First-principles data

1. Mn2CuIn (space group #216): PBEsol magnetic moment 0.07 μB per atom
2. BaHOBr (space group P63mc), on the lattice of SrHOBr: PBEsol (remark: doubtful: two programs disagree under PBEsol) mh* (harmonic average over directions) 2.627 mₑ